DFT results

Au substituting for Mg in MgZn5SeTe5 (P3m1) (1 in 4) was studied in OFR2 (remark: doubtful), where its net spin magnetization integrated over the cell equals 0.334 Bohr magnetons and its maximum local spin moment equals 0.061 Bohr magnetons.
Zn on the Au site (Zn_Au) (4-fold site) in Sr₂Au₃Al₄Sb (P4̄m2, no. 115) (site fraction 1/12) was studied in r2SCAN+SOC, where its ΔE_sub equals 0.79 eV.
Within MS-B86bl, the TaW₃Mo₈ (001) surface (Immm, no. 71) (9.4 Å thick film) is found to have an E_vac − EF of 3.80 eV.
Within BEEF-vdW, the TaMoO₄ (100) surface (Cmmm, no. 65) (3.5 Å thick film) (remark: doubtful: it includes the strain energy of another functional's geometry) is found to have an E_surf of 1.08 J m⁻².
Within r2SCAN, the InAlBP₃ (010) surface (Imm2, no. 44) (3.7 Å thick film) is found to have an ionization potential of 5.05 eV.
Within r2SCAN+rVV10, Co on the Ti site (Co_Ti) in 211 MAX phase Ti₂AlC (site fraction 1/16) is found to have a density of states within about 0.4 eV of the Fermi energy of 0.475 states/eV per atom.
Within vdW-DF2, Hf on the Cd site (Hf_Cd) in hawleyite (CdS) (site fraction 1/16) (remark: doubtful: the moment doesn't fit the electron count, so bands are partly filled on this k-mesh) is found to have a theoretical widest band gap in the vicinity of the Fermi level of 1.040 eV and a theoretical HOMO-LUMO gap of 0.000 eV. Measurements on undoped CdS (sphalerite, F-43m) find a band gap of 2.42 eV (298 K).
the β-PbO₂ (110) surface (P4₂/mnm, no. 136) (3.5 Å thick film) was studied in PBEsol, where its E_vac − EF equals 6.41 eV.
Cl substituting for S in Li2CuAsS4 (I-42m) (1 in 20) was studied in PBEsol, where its net spin magnetization integrated over the cell equals 0.995 Bohr magnetons and its maximum local spin moment equals 0.105 Bohr magnetons.
I on the Br site (I_Br) in bromargyrite (AgBr) (site fraction 1/16) was studied in r2SCAN, where its ΔE_sub equals 0.34 eV.
Within HSE06, the (11-20) surface of NbMoRuC (P-6m2) (4.5 Å film) is found to have a theoretical band gap of 0.00 eV.
The (010) surface of CsLiCdO2 (P-1) (5.6 Å film) was studied in r2SCAN, where its E_surf equals 0.56 J m⁻².